Simulation summary

Ti5ZnSn3 (P6_3/mcm, no. 193) by r2SCAN -> minimum Ti–Zn interatomic distance 2.61 Å, minimum Ti–Sn interatomic distance 2.79 Å, closest Ti–Ti contact distance 2.79 Å
C24H26Cl2CoN4O16 (P-1) by r2SCAN+rVV10 -> minimum O–Cl interatomic distance 1.44 Å, minimum Co–O interatomic distance 2.06 Å
Cs2K3TlI6 (C2/m, no. 12) by r2SCAN+rVV10 -> minimum K–I interatomic distance 3.47 Å, minimum Tl–I interatomic distance 3.59 Å, minimum Cs–I interatomic distance 3.72 Å
Y2Ni3Ge2 (C2/m, no. 12) by r2SCAN -> minimum Ni–Ge interatomic distance 2.40 Å, minimum Y–Ni interatomic distance 2.85 Å